Calculated properties

At the r²SCAN-L level, CuSbSn (F-43m) shows a heat of formation of 0.12 eV/atom.